DFT-PBEsol predicts that BaEuAg$_2$Cu$_2$Ge$_4$ (space group C222, no. 21) ([001] axis strained uniaxially by +1%) has a mean atomic volume of 19.8 Å³/atom.
DFT (r2SCAN) predicts that Cs$_6$GaBAs$_4$ (space group C2, no. 5) has an electron effective mass m* of 0.37 m₀.
PET-OMat-S (machine-learned potential) gives Co$_2$In (space group P6$_3$/mmc, no. 194) a modulus of rigidity (Hill average) of 23.10 GPa, a VRH-averaged elastic modulus E of 65.48 GPa, a C$_{11}$ of 180.8 GPa, a C$_{12}$ of 160.1 GPa, a C$_{13}$ of 54.23 GPa and a C$_{33}$ of 288.2 GPa.
DFT (r2SCAN) predicts that Cr2TaNbC4 (space group R-3m) (R-3m order with 20% unlike pairs) has a mean atomic volume of 10.1 Å³/atom.
DFT (LDA) predicts that HfTaCSi (space group R3m, no. 160) has a mean atomic volume of 14.2 Å³/atom.
MACE-MPA-0 (machine-learned potential) predicts that Al6PAs5 (space group R3) has a B$_0$ of 86 GPa.
DFT (r2SCAN) predicts that Zr$_2$TiMoSi$_4$ (space group Pm, no. 6) has a mean atomic volume of 16.0 Å³/atom.
HSE06+BSE gives BaAl$_2$TiO$_6$ (space group R$\bar{3}$, no. 148) a binding energy of the first direct exciton of 1.474 eV, a spectral position of the lowest-energy bright exciton of 3.818 eV and an index of refraction at 589 nm (excitons included) of 1.963.
Stillinger-Weber (force field) predicts that CdHgZn2Te4 (space group Pm) has a B$_0$ of 48 GPa.
DFT (r2SCAN) predicts that In$_5$AlP$_6$ (space group Pm, no. 6) has an orientationally averaged effective hole mass (harmonic average) of 0.218 m₀.
GAM predicts that SrV$_{10}$O$_{15}$ (space group Cmce, no. 64) (remark: doubtful: the cell isn't fully relaxed) has a max. atomic spin moment m$_s$ of 2.165 Bohr magnetons.
SevenNet-l3i5 (machine-learned potential) gives BaHfAs2 (space group P63/mmc) a mean atomic volume of 27.0 Å³/atom.
MACE-MPA-0 (machine-learned potential) gives Au$_3$AsSe$_4$ (space group P$\bar{4}$3m, no. 215) (remark: without LO-TO splitting) a maximum zone-center phonon frequency (no LO-TO splitting) of 165 1/cm.
DFT-PBEsol gives La$_6$InGe$_2$ (space group P$\bar{6}$2m, no. 189) a mean atomic volume of 29.3 Å³/atom.
MS0 predicts that Ba$_2$IrScO$_6$ (space group Fm$\bar{3}$m, no. 225) has a calculated band gap of 0.00 eV.
MACE-MPA-0 (machine-learned potential) predicts that NiAu$_5$In$_2$ (space group Pmm2, no. 25) has a mean atomic volume of 18.0 Å³/atom.
DFT-PBEsol gives Cd$_2$Mg$_5$S$_7$ (space group R3m, no. 160) an electron effective mass m* of 0.24 m₀.
DFT-PBEsol predicts that CrFe$_3$ (space group Pmmn, no. 59) has a B$_0$ of 311 GPa.
hybrid DFT (HSE06) predicts that beta-CeZnPO ((10$\bar{1}$0) in-plane biaxial strain of +0.75%) has a magnetization M of 0.25 μB/atom.
DFT (r2SCAN) predicts that In$_2$Al$_3$N$_5$ (space group C2/m, no. 12) (remark: doubtful) has an electron effective mass m* of 0.25 m₀.
mBJ predicts that copper zinc silicon sulfide (space group Pmn2$_1$, no. 31) ([001] axis strained uniaxially by +1.5%) has an optical absorption threshold at 10 per micron of 3.270 eV, an optical reflectivity at a wavelength of 589 nm of 19.95 %, a 589 nm refractive index of 2.614, an extinction coefficient κ (λ = 589 nm) of 0.003, a 193 nm refractive index of 2.619 and an extinction coefficient κ (λ = 193 nm) of 1.235.
DFT (r2SCAN) gives BaCu2Ga5 (space group Immm) a mean density of states in a window of roughly ±0.2 eV centred on E$_F$ of 0.315 states/eV per atom, a modulus of rigidity (Hill average) of 39.71 GPa, a VRH-averaged elastic modulus E of 99.36 GPa, a Voigt-Reuss-Hill Poisson ratio ν$_{VRH}$ of 0.251, a v$_L$ (polycrystal) of 4.192 km s⁻¹ and a polycrystalline transverse sound velocity of 2.417 km s⁻¹.
DFT (r2SCAN) predicts that InAl$_5$NSb$_5$ (space group P3m1, no. 156) has a mean density of states in a window of roughly ±0.4 eV centred on E$_F$ of 0.098 states/eV per atom.
DFT-PBEsol predicts that Ag$_2$CoSnS$_4$ (space group I$\bar{4}$, no. 82) ((001) in-plane biaxial strain of +1%) has a max. atomic spin moment m$_s$ of 1.918 Bohr magnetons, an elastic strain energy of 0.748 meV per atom and an average in-plane normal stress (+ tensile, − compressive) of 0.560 GPa.
hybrid DFT (HSE06) gives K$_2$ZnCdAs$_2$ (space group P$\bar{4}$m2, no. 115) a calculated E$_g$^dir of 0.844 eV.
DFT-PBEsol gives LiYbSe$_2$ (space group R$\bar{3}$m, no. 166) (same cell size and shape as LiYbS$_2$) (remark: 4f levels left out) an orientationally averaged effective hole mass (harmonic average) of 0.429 m₀, a modulus of rigidity (Hill average) of 47.14 GPa, a VRH-averaged elastic modulus E of 119.3 GPa, a C$_{11}$ of 155.8 GPa and a C$_{12}$ of 50.38 GPa.
DFT (r2SCAN) gives WNi$_3$ (space group P2$_1$/m, no. 11) (same cell size and shape as TaNi$_3$) a mean density of states in a window of roughly ±0.4 eV centred on E$_F$ of 0.688 states/eV per atom.
revTPSS gives SrCa2CuSi2O8 (space group P-3m1) an E$_{form}$ of -2.63 eV atom⁻¹.
DFT (r2SCAN) predicts that CrMoN$_2$ (space group P4/mmm, no. 123) (P = 3 GPa) (remark: doubtful) has a magnetization M of 0.35 μB/atom.
PBEsol+DMFT predicts that Rb2CoF4 (space group I4/mmm) (+2% uniaxial strain along [110], other dimensions held) has a calculated band gap of 6.55 eV.
vdW-DF2 predicts that BeFe$_2$Si (space group P4/mmm, no. 123) has a B$_0$ of 192 GPa.
hybrid DFT (HSE06) predicts that Fe$_2$As$_2$TeSe (space group P$\bar{1}$, no. 2) has an E$_{form}$ of -0.03 eV atom⁻¹.